Simulation summary

Q: What does RPA+ on HSE06's orbitals give for S interstitial migration in ordered zinc-blende SiGe (q = 0) (remark: The program warned of excitonic_instability at the lowest form or on the highest hop, so an electronic state may not be the lowest; At the highest saddle the closed shell isn't the lowest electronic state; HSE06's gap at that k-point is only 0.28 eV in one structure, and the RPA is unsure at small gaps; The program warned of excitonic_instability)?
A: The migration barrier (in all three dimensions) is 1.74 eV.

Q: What does HSE06 give for Fe migration by the interstitial mechanism in HfO2 in P21/c (monoclinic, charge 0, unpaired electrons: 2)?
A: The migration barrier (within the (1 0 0) plane) is 2.46 eV.

Q: What does r²SCAN give for F interstitial migration in α-quartz germania (q = -1)?
A: The migration barrier (along [0 0 1]) is 0.22 eV and the upper bound on the migration barrier (in all three dimensions) is 0.41 eV.

Task: estimate the r²SCAN result for diffusion of the Cr(Nb)-Va(Nb) complex in bcc niobium metal.
Answer: migration barrier (in all three dimensions) 0.88 eV, top of the highest hop in which the guest moves 0.88 eV, activation energy of diffusion 3.50 eV, vacancy formation energy 2.82 eV and solute-vacancy binding energy (positive if they attract) 0.20 eV
As measured, Nb (phase not stated) has an activation energy of diffusion of 83.5 kcal/mol (single crystal, for Cr, 1216 to 1708 K, radiotracer).

Task: estimate the r²SCAN result for diffusion of the S(O)-Va(O) complex in β-gallium(III) oxide (q = 0).
Answer: migration barrier (along [0 1 0]) 3.37 eV, top of the highest hop in which the guest moves 3.24 eV, upper bound on the migration barrier (within the (0 0 1) plane) 4.10 eV and upper bound on the migration barrier (in all three dimensions) 4.19 eV

Q: What does r2SCAN on a learned potential's paths give for Si migration by the vacancy mechanism in C49 TiSi2 in Cmcm (path: the easiest)?
A: The migration barrier is 0.26 eV.

Task: estimate the r²SCAN result for S migration by the interstitial mechanism in InGaZnO4 in P2/m (ordered crystalline, charge +2).
Answer: migration barrier (along [0 1 0]) 1.34 eV, upper bound on the migration barrier (within the (0 0 1) plane) 1.63 eV and upper bound on the migration barrier (in all three dimensions) 2.49 eV

Q: What does HSE06 give for Ni interstitial migration in zircon-type ZrSiO4 (q = +2, unpaired electrons: 2) (remark: this method missed its lab check)?
A: The migration barrier (along [0 0 1]) is 0.75 eV.

Task: estimate the r²SCAN result for Ga migration by the vacancy mechanism in Si in Fd-3m (diamond-cubic, on Si's site, paired with a vacancy of Si, charge -1, unpaired electrons: 2).
Answer: migration barrier (in all three dimensions) 1.19 eV and top of the highest hop in which the guest moves 0.19 eV

Q: What does HSE06 give for Ta interstitial migration in 3C-silicon carbide (q = +1) (remark: r2SCAN's barrier changed by -0.30 eV from the smaller supercell to the larger, so it may not be converged in the cell's size; In r2SCAN, at the lowest form, the triplet lies only +0.33 eV from the closed shell before it relaxes, and it has a path only in the smaller cell)?
A: The migration barrier (in all three dimensions) is 1.28 eV.

Q: What does RPA+ on r2SCAN's orbitals give for La interstitial migration in zinc-blende ZnSe (q = +3) (remark: this method missed its lab check)?
A: The migration barrier (in all three dimensions) is 0.59 eV.

Task: estimate the HSE06 result for H migration by the interstitial mechanism in Ge (diamond-cubic, charge +1).
Answer: migration barrier (in all three dimensions) 0.59 eV

Task: estimate the HSE06 result for Au interstitial migration in θ-aluminum oxide (q = +1).
Answer: migration barrier (along [0 1 0]) 0.35 eV

Task: estimate the HSE06 on a learned potential's paths result for O diffusion via vacancies in orthorhombic barium metaniobate (BaNb2O6) in Pbam, no. 55 (ion charge: -2, path: the easiest).
Answer: migration barrier 0.51 eV

Q: What does RPA+ on r2SCAN's orbitals give for Cl interstitial migration in zinc-blende cadmium telluride (q = +1) (remark: this method missed its lab check)?
A: The migration barrier (in all three dimensions) is 0.66 eV.

Task: estimate the r2SCAN on a learned potential's paths result for Ru diffusion via vacancies in hexagonal Ru7B3 in P6_3mc, no. 186 (path: the easiest).
Answer: migration barrier 2.32 eV